MnVBaP2 in I-4m2, no. 119; r2SCAN (remark: doubtful: the cells may be in different spin or electronic states, so their differences needn't come from the stated change); bulk modulus 67 GPa
HfBa2GeO6 in P4/mmm, no. 123; SevenNet-0 (machine-learned potential); bulk modulus 156 GPa
AgIrHf in Cmcm, no. 63; r2SCAN; bulk modulus 178 GPa
IrTeF in P3m1; rev-vdW-DF2; bulk modulus 60 GPa
FeSnNi6 in P4/mmm; MACE-MPA-0 (machine-learned potential); bulk modulus 187 GPa
GaIn5P3Sb3 in P3m1, no. 156; MACE-MPA-0 (machine-learned potential); bulk modulus 49 GPa
In4YLaCa2Si4 in C2/m, no. 12; PBEsol; bulk modulus 56 GPa
SnGaYSi in P4/mmm, no. 123; HSE06; bulk modulus 71 GPa
Sn4PdNiOs2Ta4 in I-4, no. 82; MACE-MPA-0 (machine-learned potential); bulk modulus 178 GPa
RuCoTi2Si2 in R3m, no. 160; SevenNet-0 (machine-learned potential) (remark: doubtful: it relaxed to a cell whose proportions differ from the given one's by over 8%); bulk modulus 173 GPa
ZnPd3Mg4 in R-3m, no. 166; PET-OMat-S (machine-learned potential); bulk modulus 81 GPa
ScHfAu4Si2 in Amm2; PBEsol; bulk modulus 154 GPa
Sc3PBi2 in P-3m1, no. 164; SevenNet-0 (machine-learned potential); bulk modulus 71 GPa
Zn4CuAg in C2/m, no. 12; PET-OMAD-S (machine-learned potential) (remark: doubtful: it relaxed to a cell whose proportions differ from the given one's by over 8%); bulk modulus 108 GPa
Ni3Mo in Pmmm, no. 47; r2SCAN; bulk modulus 244 GPa
Co in Pm-3n, no. 223; PET-OMat-S (machine-learned potential); bulk modulus 186 GPa [lab value: Co (P63/mmc): bulk modulus = 182 GPa]
Pd12Pt3Fe in P4/mmm, no. 123; MACE-MPA-0 (machine-learned potential); bulk modulus 176 GPa
NiRhCr5V in Pmm2, no. 25; PET-OMat-S (machine-learned potential); bulk modulus 211 GPa
In4Sc5Ge in P4/mmm, no. 123; PET-OMAD-S (machine-learned potential); bulk modulus 72 GPa
Al4CoPt2Ag in Cmmm, no. 65; PBEsol; bulk modulus 173 GPa
Hf2Co4Si3Ge in Amm2, no. 38; PET-OMat-S (machine-learned potential); bulk modulus 180 GPa
ZnNi2Co in P4/mmm, no. 123; r²SCAN+rVV10 (remark: doubtful: it relaxed to a cell whose proportions differ from the given one's by over 8%); bulk modulus 191 GPa
AlRh7 in Fm-3m, no. 225; r2SCAN; bulk modulus 265 GPa
Cd5TaSc4 in P4/mmm, no. 123; r2SCAN; bulk modulus 82 GPa
SnBr2 in P-3m1, no. 164, keeping the GeBr2 lattice; rev-vdW-DF2; bulk modulus 35 GPa
Mn2Cd2SSe3 in P1, no. 1; PET-OMat-S+D3(BJ) (machine-learned potential); bulk modulus 53 GPa
AlMo4GeC2 in P-6m2, no. 187; r2SCAN; bulk modulus 210 GPa
PdFeS2 in P-6m2, no. 187; PBEsol; bulk modulus 111 GPa
Tl2SCl4Br2 in I4/mmm, no. 139; LDA; bulk modulus 37 GPa
SnCdK2Br6 in R3, no. 146; r2SCAN; bulk modulus 24 GPa
MoCr4Ta5 in P4/mmm, no. 123; PET-OMat-S (machine-learned potential); bulk modulus 214 GPa
LuTlTe2 in P6_3/mmc, no. 194; r2SCAN; bulk modulus 35 GPa